First-principles data

Compound, Space group, Method, Remark, Pugh's ratio B/G, Longitudinal acoustic velocity [km s⁻¹], Transverse sound velocity [km s⁻¹], Average sound speed v_avg [km s⁻¹], Debye temperature TD [K], Minimum lattice contribution to the thermal conductivity [W/m·K]
MnNiRhIn, F-43m, DFT (r2SCAN), "metallic, and in good metals electrons carry most of the heat", 2.45, 5.10, 2.63, 2.94, 358, 0.96
Y(CH₃ON)₂(HCO₂)₃, C2, DFT (r2SCAN), -, 2.47, 5.28, 2.71, 3.03, 421, 1.3
CaMg2Au4Al, R-3m, DFT (r2SCAN), "metallic, and in good metals electrons carry most of the heat", 2.52, 3.27, 1.66, 1.87, 207, 0.51
MgAu₂Bi, P4/mmm, DFT (r2SCAN), "metallic, and in good metals electrons carry most of the heat", 4.55, 2.94, 1.21, 1.37, 149, 0.39